First-principles data

crystal  symmetry  case  theory  remark  result
hydroxylated monoclinic HfO2(-111), with 2.3 terminal OH, 2.3 bridging OH and 2.3 H2O per nm²  -  O atom (bonded to Ru; one of 2 alike) of intact adsorbed RuO4, coverage 0.76 per nm²  r2SCAN+rVV10  a bond of the surface opens  bond distance R(O–Ru) 1.70 Å; vertical offset Δz from the highest non-H atom of the pre-adsorption surface 0.9 Å
a-GaZnO (Ga:Zn = 1:1)  -  Ga atom (bonded to 4 O; 2.38 Å from the defect) at interstitial H (charge +1; as a hydroxyl; nearest metals Ga at 2.4 Å, Ga at 2.5 Å, Zn at 2.8 Å, Zn at 2.8 Å and Ga at 3.0 Å)  LAK on r2SCAN geometries  such values missed their lab check; a learned potential made the glass; the sign means little, as η is near 1  NQCC C_Q for Ga-71 8.7 MHz
β-gallia  -  cobalt-for-gallium substitution, Ga site, CN = 6 (O), d_avg = 2.00 Å, M = 1 μB (q = +1), 0 μB (q = 0)  r2SCAN  the spin is unsure; a lower electronic state was found; the host also self-traps holes; such energies were too low in their lab check  vertical photoionization energy for hole emission from charge state +1 1.28 eV
the gas-phase ion-pair formation e⁻ + Co(MeCp)(C4H6) → Co(MeCp)⁻ + 1,3-C4H6⁺ + e⁻  -  ligand: butadiene  PBE0-D3(BJ)//ωB97X-D3(BJ)  not checked against measurements; the double hybrid and the other functionals disagree  minimum energy thermochemically required for the reaction at 0 K 10.34 eV
gas-phase protonolysis TS for SiCl2F2 + HF → SiClF3 + HCl  -  S = 0 pathway  ωB97X-D3(BJ)  -  d(Si–Cl) of the breaking bond 2.33 Å; Si-Cl Mayer bond order (breaking bond) 0.70; d(H–F) of the breaking bond 1.23 Å; H-F Mayer bond order (breaking bond) 0.34; d(Si–F) of the forming bond 1.80 Å; MBO(Si···F) for the bond being formed 0.73
rock salt GaN with Mg on 25% of the cation sites and Ge on 25% of the cation sites  -  stress-free, one quasi-random Ga24Mg12Ge12N48 cell  LDA  the same calculation in r2SCAN+rVV10 missed its lab check  relative energy (wurtzite phase = 0) 511.4 meV per formula unit
clean hexagonal La2O3(0001)  -  C atom (bonded to H and 2 C; one of 3 alike) of intact adsorbed aniline, 0.83 nm⁻² coverage  r2SCAN+rVV10  -  bond distance R(C–H) 1.08 Å; minimum bond distance r_min(C–C) 1.39 Å; upper end of the C–C bond-length range 1.41 Å; vertical offset Δz from the highest non-H atom of the pre-adsorption surface 2.4 Å
amorphous SrTiO3  -  reaction Ti-O + HCl → Ti-Cl + H-O of one molecule with one Ti-O bond, at one 1.83 Å bond picked as typical, with the attacked Ti bonded to 5 O, and the leaving O to 2 Ti and 2 Sr at angles of 90°, 94° and 129° to the bond  r2SCAN+rVV10  a learned potential made the glass; other bonds change too; the molecule falls apart with no barrier; the attacked bond doesn't fully break  ZPE-corrected minus uncorrected reaction energy (both measured from the free gas and the empty glass) 0.13 eV
reaction Ru(hfac)2(CO)2* → Ru(CF3C(O)CC(CF3)O)(hfac)(CO)2* + H* on Ru(0001) precovered with 3.8 NH per nm²  -  1.59 nm² cell, hfac: hexafluoroacetylacetonate  harmonic transition-state theory on optB88-vdW//rev-vdW-DF2  the same calculation in rev-vdW-DF2 missed its lab check on clean surfaces' barriers; may be too fast, as any rise to the separated fragments isn't counted  log10 k_fwd (s⁻¹) at 200 °C 4.3; log10 k_fwd (s⁻¹) at 300 °C 5.8; log10 k_fwd (s⁻¹) at 400 °C 6.8
freestanding (001)-oriented Hf0.5Zr0.5O2 thin film 6 cation layers thick, cut from the ferroelectric orthorhombic Pca2_1 phase  -  c as polar axis, alternating Hf and Zr planes, 1×2 cell, positive face terminated by 2 OH⁻ and negative face by 2 H⁺, 1 Mg for Hf with 1 O vacancy per cell of 53 Å², dopants in the outermost cation layer on the positive side  PBEsol on r2SCAN+rVV10 geometries  not checked against measurements; sensitive to the arrangement of H  vacuum-level offset of the doped film minus that of the undoped film (positively polarized surface relative to negatively polarized surface) 0.29 eV
hexagonal hafnium diboride  P6/mmm, no. 191  oxygen trapped by the hafnium vacancy, O at a site neighboring 1 B  RPBE on rescaled r2SCAN geometries  not checked against measurements  binding energy Eb between the vacancy and the O interstitial (zero-point vibrations omitted, positive if binding is favourable) 1.82 eV; energy released when the vacancy captures an interstitial O atom (positive if exothermic, with r²SCAN zero-point correction) 1.85 eV
N2 adsorbate on the (110) face of chlorinated rutile TiO2, 2.6 terminal Cl/nm² and 2.6 bridging Cl/nm²  -  not dissociated, surface concentration 0.87E14 cm-2  HSE06-D3//r2SCAN+rVV10  not checked against measurements; depends on the slab's thickness  E_slab+ads − E_slab − E_ads,free -0.42 eV
β-Si3N4(0001) surface with 6.0 NH2 groups and 6.0 NH groups per nm²  -  etch step (*N)2(*NH)Si(OH) + H2O(g) + NH3(g) → (*N)2Si(OH)2···*NH2 + NH3(g) (H2O adding across the Si-N back bond (to *NH), with NH3 as the proton's relay), in-plane cell area of 1.50 nm²  r2SCAN+rVV10  the saddle covers only a later part of the step; charges from the smooth valence density  partial charge (Bader) on the reacting silicon at the transition state 3.14 e; partial charge (Bader) on the reacting oxygen at the transition state -1.41 e
an O vacancy near the interface of orthorhombic Hf0.5Zr0.5O2(100) on amorphous Al2O3  -  2.3 Å into the amorphous Al2O3 from interface 1, at a site bonded to 3 Al  HSE06  one site in one model; a metastable level; a lower structure may be missing; this method missed its lab check; includes rebonding  vertical level for charge +1 → +2 above the VBM of orthorhombic Hf0.5Zr0.5O2 1.78 eV; E_relax after vertical transition (+1 → +2) 2.81 eV; ΔQ (+2/+1) 7.9 amu^½ Å
In-Ga-Zn oxide (amorphous, 3:1:1 metal atomic ratio)  -  Zn atom (neighbours O at 1.89, 1.95, 2.02 and 2.06 Å; nearest metal In at 3.03 Å; 2.35 Å from the defect) at interstitial H (charge +1; as a hydroxyl; nearest metals Zn at 2.4 Å, Zn at 2.4 Å, In at 2.7 Å, In at 2.9 Å and Ga at 3.0 Å)  r2SCAN  not checked against measurements; a learned potential made the glass; without the cell's charged background, about 0.2 eV higher per unit of positive charge; with the core hole its sign may differ  Zn 1s binding energy shift without final-state effects, relative to the Zn average in the defect-free film 0.26 eV; Zn 1s BE shift (initial state only, same atom, defective minus pristine) 0.41 eV
a-InGaO (In:Ga = 1:1)  -  O atom (bonded to 1 In and 2 Ga; 3.84 Å from the defect) at an O vacancy holding one H (charge -1; as H on metal; the missing O was bonded to 2 In and 1 Ga; nearest metals Ga at 1.9 Å, In at 2.3 Å, In at 2.5 Å, In at 3.6 Å and Ga at 3.7 Å)  r2SCAN  such values missed their lab check; a learned potential made the glass; it may ionize in a larger cell; metals trap two of the electrons, and in HSE06 such forms are almost never as stable as charge +1  electric quadrupole coupling constant C_Q of the O-17 nucleus 4.58 MHz; asymmetry parameter η of the electric field gradient tensor 0.79